Calculated properties

Calculations on gaseous AlMe2(OSiMe3) (name: dimethyl(trimethylsiloxo)aluminium) with binary-encounter-Bethe (BEB) theory on G0W0 levels//ωB97X-D3(BJ) (remark: not checked against measurements) yield a total electron-impact ionization cross section at 70 eV of 24.2 Å², a total electron-impact ionization cross section at 100 eV of 23.2 Å², a total electron-impact ionization cross section at 200 eV of 18.1 Å², a total electron-impact ionization cross section at 500 eV of 10.4 Å² and a total electron-impact ionization cross section at 1000 eV of 6.29 Å².
With r²SCAN, we obtain for an O atom (bonded to 2 In and 2 Zn; 3.47 Å from the defect) at interstitial H (charge -1; as H on metal; nearest metals In at 1.8 Å, In at 1.9 Å, Zn at 3.0 Å, In at 3.2 Å and Ga at 3.2 Å) in amorphous mixed oxide of indium, gallium and zinc in the atomic proportions 3:2:1 (remark: such values missed their lab check; a learned potential made the glass; usually not the lowest form at this charge; includes a lasting rearrangement of the glass) a quadrupole coupling C_Q of ¹⁷O of -3.05 MHz and a field-gradient asymmetry η of 0.47.
With HSE06 on r2SCAN geometries, we obtain for an In atom (bonded to 5 O and 1 H; to 6 O without the defect; 2.00 Å from the defect) at an O vacancy holding one H (charge +1; as H on metal; the missing O was bonded to 3 In and 1 Zn; nearest metals Zn at 1.9 Å, In at 2.1 Å, In at 2.2 Å, In at 2.8 Å and Zn at 3.0 Å) in amorphous mixed oxide of indium, gallium and zinc in the atomic proportions 5:1:3 (remark: such values missed their lab check, which had only other elements; a learned potential made the glass) a quadrupole coupling C_Q of ¹¹⁵In of 137 MHz.
With RPBE at r2SCAN's lattice, we obtain for C_B–O_N in BN (boron nitride) (No. 216) (Cs-symmetric defect, net charge -1) a mean distance from C to 2 N neighbours (for the defect's C) of 1.441 Å and a mean distance from O to 2 B neighbours (for the defect's O) of 1.461 Å.
With HSE06 ΔSCF on r2SCAN+rVV10 geometries, we obtain for an N atom (bonded to 2 C and Mo, and to Si of the surface) of intact adsorbed Mo(NtBu)2(NMe2)2 on amorphous SiO2 with 4.1 F per nm² (coverage 0.69 per nm²) (remark: not checked against measurements; one small patch, and a learned potential made the glass; the surface is metastable, as it has a lower form) a core-level N 1s binding-energy shift (relative to N bonded to 2 C and Mo in gaseous Mo(NtBu)2(NMe2)2) of 1.93 eV.
Calculations on the sublimation Hf2(C8H14NO2)2(OiPr)6(s) → Hf2(C8H14NO2)2(OiPr)6(g) (C8H14NO2 has SMILES COCCN=C(C)C=C(C)[O-]) (molecular crystal, P-1, Z = 1 per primitive cell, hypothetical packing taken from the Zr analogue) with rev-vdW-DF2 (remark: this method missed its lab check on differences between like compounds; probably too high, as the crystal has no thermal expansion or disorder) yield a sublimation entropy at 298 K and 1 bar of 330 J/(mol K).
With r2SCAN+rVV10, we obtain for tetragonal BaTiO3 (001) (space group P4mm) grown on SrO-terminated SrRuO3(001) and capped by SrO-terminated SrMoO3(001), in short circuit (17 cation planes thick, ending in TiO2, cubic perovskite SrRuO3 and cubic perovskite SrMoO3 strained to fit the film, abrupt single-domain model, polarized away from the top interface) (remark: not checked against measurements; sensitive to the k-mesh; sensitive to spin; a band edge is near the Fermi level in r2SCAN+rVV10, so carriers may spill into the film) an out-of-plane electric field in the film (negative if it opposes the polarization) of -0.6 MV/cm.
With r²SCAN, we obtain for interstitial boron at the basal 90° Shockley partial with an silicon core in SiC (carborundum) (No. 186) (4H polytype, Burgers vector 1/3⟨1-100⟩, line along ⟨11-20⟩, glide plane (0001), core structure: glide set, with the double-period reconstruction, one defect per 12.3 Å of line) (remark: this method missed its lab check in Si; the clean core has a lower form, which was corrected for; the core shifts or is rebuilt, so it depends on the defects' spacing) a binding energy to the dislocation (positive if they attract, charge +1) of 3.27 eV, a binding energy to the dislocation (positive if they attract, charge 0) of 4.45 eV and a binding energy to the dislocation (positive if they attract, charge -1) of 4.04 eV.